Crystal; Symmetry; Functional; Remark; Result
Ni2In-type BaH2; -; r²SCAN; -; "elastic constant C11 74.0 GPa; elastic constant C12 38.5 GPa; elastic constant C13 13.2 GPa; elastic constant C33 44.9 GPa; elastic constant C44 23.1 GPa"
FeRhIrPt; Pmmm; r²SCAN; -; "elastic constant C44 157 GPa; elastic constant C55 191 GPa; elastic constant C66 194 GPa"
Cu3Te2; P-421m; r²SCAN; elastically unstable; "elastic constant C11 55.6 GPa; elastic constant C12 72.3 GPa; elastic constant C13 63.2 GPa; elastic constant C33 101 GPa; elastic constant C44 20.1 GPa; elastic constant C66 12.3 GPa"
C16H6Cu2N16; P21/c; r2SCAN+rVV10; -; "elastic constant C11 49.1 GPa; elastic constant C12 15.5 GPa; elastic constant C13 13.6 GPa; elastic constant C22 14.8 GPa; elastic constant C23 12.0 GPa; elastic constant C33 34.2 GPa"
Fe5CoGa2; Pbam; r²SCAN; -; "elastic constant C11 300 GPa; elastic constant C12 59.8 GPa; elastic constant C13 141 GPa; elastic constant C22 288 GPa; elastic constant C23 141 GPa; elastic constant C33 200 GPa"
Pd4Ag2Au5; P-1; r²SCAN; -; "elastic constant C45 -11.9 GPa; elastic constant C46 -6.3 GPa; elastic constant C56 3.2 GPa"
KGdGeS4; P21; r2SCAN+rVV10; -; elastic constant C46 0.2 GPa
Sc2Te3; P-31c; r2SCAN+rVV10; -; "elastic constant C11 77.9 GPa; elastic constant C12 22.0 GPa; elastic constant C13 25.8 GPa; elastic constant C33 75.0 GPa; elastic constant C44 30.8 GPa; elastic constant C15 1.7 GPa"
Ba2GeO2S2; P21/m; r²SCAN; -; elastic constant C46 2.3 GPa
CuPtRhS4; Imma; r²SCAN; -; "elastic constant C11 178 GPa; elastic constant C12 77.8 GPa; elastic constant C13 83.6 GPa; elastic constant C22 194 GPa; elastic constant C23 84.0 GPa; elastic constant C33 181 GPa"
Sr2Fe2Ge2N; C2/m; r²SCAN; -; "elastic constant C11 150 GPa; elastic constant C12 25.9 GPa; elastic constant C13 17.5 GPa; elastic constant C22 127 GPa; elastic constant C23 42.9 GPa; elastic constant C33 88.5 GPa"
SrFeF5; P21/c; r2SCAN+U; -; "elastic constant C44 22.6 GPa; elastic constant C55 21.6 GPa; elastic constant C66 26.4 GPa; elastic constant C15 5.1 GPa; elastic constant C25 -4.0 GPa; elastic constant C35 0.8 GPa"